First-principles data

Cs₂SrPa₂O₇ (space group I4/mmm, No. 139)
functional: r²SCAN
elastic tensor component C11: 173 GPa
elastic tensor component C12: 41.5 GPa
elastic tensor component C13: 33.8 GPa
elastic tensor component C33: 82.0 GPa
elastic tensor component C44: 20.2 GPa
elastic tensor component C66: 42.7 GPa

CaYAgTe2S (space group Cmcm)
functional: r2SCAN+rVV10
shortest Ag–S distance: 2.56 Å
shortest Ag–Te distance: 2.76 Å
shortest Y–S distance: 2.87 Å
shortest Ca–S distance: 2.93 Å

EuMo6S8 (space group R-3)
functional: r²SCAN
abs(CQ) for Mo: 1.72 MHz
highest zero-field quadrupole resonance frequency of the Mo nuclei: 0.468 MHz

Cs₃K(SeO₃)₂ (space group P-3m1, No. 164)
functional: r²SCAN
mean Bader charge on cesium atoms: 0.86 e
mean Bader charge on potassium atoms: 0.88 e
mean Bader charge on selenium atoms: 1.91 e
mean Bader charge on oxygen atoms: -1.22 e

CuMg30AlO32 (space group P4/mmm)
functional: r²SCAN
conduction-band effective mass parallel to the ab plane: 0.38 m₀
electron effective mass along the c axis: 0.39 m₀

La4ZnSi3 (space group Pmm2)
functional: r²SCAN
max. atomic-sphere spin moment ms: 0.18 Bohr magnetons

C₁₀H₁₅Cl₂N₃Zn (space group P-1, No. 2)
functional: r2SCAN+rVV10 shifted to the HSE06 gap
refractive index (589 nm, 34° from c): 1.61
refractive index at 589 nm for light polarized at 16° to a: 1.77
refractive index (589 nm, 56° from c): 1.88

Pd₅GeP (space group P4/mmm, No. 123)
functional: r²SCAN
real permittivity ε′ at 633 nm: -1.8
imaginary dielectric function ε2(633 nm): 31

Sc₂CoPt (space group Fm-3m, No. 225)
functional: r²SCAN
small-sphere absorption in water over the 400–700 nm range: 19 μm²/μm³
small-sphere absorption in water over the 700–1350 nm range: 7.1 μm²/μm³

Cu3Fe4(PO4)6 (space group P-1)
functional: r2SCAN+U
shortest P–O distance: 1.50 Å
shortest Fe–O distance: 1.85 Å
shortest Cu–O distance: 1.90 Å

Ca₅Mg₂Al (space group Pbam, No. 55)
functional: r²SCAN
(ρλ)_max (worst transport axis): 29.5 ×10⁻¹⁶ Ω m²

Cu₂GeTeSe₂ (space group Imm2, No. 44)
functional: r²SCAN
formation energy per atom: -0.24 eV per atom

MnPd₂F₈ (space group C2/c, No. 15)
functional: r2SCAN+U
hole effective mass along c: 1.9 m₀
mh* (⊥ bc plane): 3.9 m₀

Ba₂YAuO₆ (space group Fm-3m, No. 225)
functional: HSE06
calculated band gap: 3.39 eV

LaPdAg₂ (space group Cmcm, No. 63)
functional: r²SCAN
remark: metallic, and in good metals electrons carry most of the heat
κe (Wiedemann–Franz, 300 K): 29 W/(m·K)
Pugh ratio (K/G): 3.83
longitudinal sound velocity: 3.63 km s⁻¹
transverse elastic wave velocity vt: 1.60 km s⁻¹
mean sound velocity vm: 1.80 km s⁻¹
TD: 193 K
minimum lattice thermal conductivity κ_min: 0.49 W/(m·K)

Mg2B (space group P-3m1)
functional: r²SCAN
formation energy per atom: -0.07 eV per atom

C₆H₂₀CuN₄O₆ (space group P-1, No. 2)
functional: r2SCAN+rVV10
calculated band gap: 1.82 eV

BaHgS₂ (space group Pmc2₁, No. 26)
functional: r2SCAN+rVV10
hole effective mass along a: 1.6 m₀
hole effective mass along c: 1.6 m₀
hole effective mass along [010]: 3.8 m₀

C₁₄H₂₁NO₄ (space group P-1, No. 2)
functional: r2SCAN+rVV10
density of states effective mass for electrons: 12 m₀
effective density of states in the conduction band at 300 K: 9.9e+20 cm^-3
spacing of the two lowest CBs: 0.00 eV
effective hole mass: 13 m₀
valence-band density-of-states effective mass: 10 m₀
Nv at 300 K: 8.2e+20 cm^-3

Pr₆N₃S₄Cl (space group Pnma, No. 62)
functional: r²SCAN
remark: 4f levels left out
calculated min. direct gap: 1.42 eV

TlAgOsCl₆ (space group C2, No. 5)
functional: r2SCAN+rVV10 shifted to the HSE06 gap
refractive index (589 nm, 11° from c): 2.33
refractive index at 589 nm for light polarized at 16° to a: 2.61
RI at 589 nm (along b): 2.84

Th₂N₂Te (space group I4/mmm, No. 139)
functional: r²SCAN
average electron effective mass: 0.80 m₀

BaCd₂S₃ (space group Cmc2₁, No. 36)
functional: r2SCAN+rVV10 shifted to the HSE06 gap
calculated absorption threshold measured from the band-gap energy: 0.08 eV
lowest photon energy with direct absorption coefficient α_dir ≥ 10 μm⁻¹: 3.71 eV
589 nm absorption coefficient due to k-conserving transitions: 0.00 per μm
ideal solar cell efficiency η (thickness L = 0.5 μm, direct absorption): 7.2 %

Ba₅AuZn₄ (space group P4/mmm, No. 123)
functional: r²SCAN
average volume per atom: 33.5 Å3/atom